- Ga5AlN6 in Pmm2, neutral O interstitial, 48-atom cell, from the pure elements: OFR2 (remark: doubtful: it includes the strain energy of another functional's geometry) formation energy 1.71 eV